With DFT-r2SCAN, we obtain for Ba<sub>4</sub>PtGa<sub>2</sub> (space group R-3m, No. 166) a density of 4.95 g cm⁻³, an E<sub>hull</sub> (compound itself excluded from the hull) of 7 meV/atom, a cohesive energy per atom of 3.37 eV atom⁻¹ and a DOS(E<sub>F</sub>) of 0.36 per eV per atom.

With DFT-r2SCAN, we obtain for ordered Zr<sub>0.5</sub>Ti<sub>0.5</sub>O<sub>2</sub> (space group Pca2<sub>1</sub>, No. 29) (temperature: 300) a max. principal κ<sub>L</sub> (300 K, BTE, r2SCAN) of 4.02 W/mK, a lattice contribution to the thermal conductivity at 300 K (directional average, single isotope per element, r2SCAN + BTE) of 3.52 W/mK, a proportion of heat-carrying phonon scattering due to four-phonon interactions in an r2SCAN BTE calculation at 300 K of 4 % and a Λ at κ<sub>cum</sub>/κ<sub>L</sub> = 0.5 (r2SCAN phonon BTE, 300 K) of 15.6 nm.

Calculations on HfAsNBr<sub>2</sub> (space group P2<sub>1</sub>/m, No. 11) with r2SCAN+D4 yield a lowest Γ-point optical vibrational wavenumber of -37 cm-1 and a highest zone-centre phonon wavenumber with the longitudinal-optical (LO) correction of 672 cm-1.

Calculations on CsInO<sub>2</sub> (space group I-42d, No. 122) with DFT-HSE06 yield a calculated bandgap energy of 3.4 eV.

With r2SCAN+rVV10, we obtain for TiSiSe4 (space group C2/m) a lowest Γ-point optical vibrational wavenumber of 51 cm-1 and a highest zone-centre phonon wavenumber with the longitudinal-optical (LO) correction of 453 cm-1.

Calculations on LiScCoSn (space group F-43m) with DFT-r2SCAN yield a magnetic moment per atom of 0.0 μB per atom.

Calculations on LiTlHgTe<sub>2</sub> (space group I-4m2, No. 119) with DFT-HSE06 yield a calculated bandgap energy of 1.2 eV.

Calculations on ordered IrGe<sub>0.5</sub>Si<sub>0.5</sub> (space group P2<sub>1</sub>/m, No. 11) with DFT-PBEsol yield an enthalpy of formation of -0.5 eV atom⁻¹.

Calculations on zirconium silicon sulfide (ZrSiS) (space group P4/nmm, No. 129) with DFT-r2SCAN yield a solar absorptance α<sub>s</sub> (flat surface) of 54 % and a visible light transmission (VLT) at 200 nm film thickness of 0.0 %.

Calculations on Cs6W2MoO12 (space group C2/m) with DFT-r2SCAN yield an enthalpy of formation of -2.3 eV atom⁻¹.

With DFT-PBEsol, we obtain for Mo<sub>2</sub>IrB<sub>2</sub> (space group P4/mbm, No. 127) an enthalpy of formation of -0.4 eV atom⁻¹.

Calculations on LiTiNiGa (space group F-43m, No. 216) with r2SCAN+rVV10 yield a static dielectric constant κ of 32.

With DFT-r2SCAN, we obtain for Chevrel-phase LuMo<sub>6</sub>Se<sub>8</sub> a magnetic moment per atom of 0.0 μB per atom.

Calculations on Pb(IO<sub>3</sub>)F (space group Pca2<sub>1</sub>, No. 29) with r2SCAN+rVV10 yield an enthalpy of formation of -1.1 eV atom⁻¹.

With r2SCAN+rVV10, we obtain for hexagonal zirconium ruthenium phosphide a density of 8.17 g cm⁻³, an E<sub>hull</sub> (compound itself excluded from the hull) of 16 meV/atom, a cohesive energy per atom of 6.63 eV atom⁻¹ and a DOS(E<sub>F</sub>) of 0.75 per eV per atom.

With DFT-r2SCAN, we obtain for CeThN<sub>2</sub>Te (space group I4mm, No. 107) (temperature: 300) a proportion of heat-carrying phonon scattering due to four-phonon interactions in an r2SCAN BTE calculation at 300 K of 14 % and a Λ at κ<sub>cum</sub>/κ<sub>L</sub> = 0.5 (r2SCAN phonon BTE, 300 K) of 22.7 nm.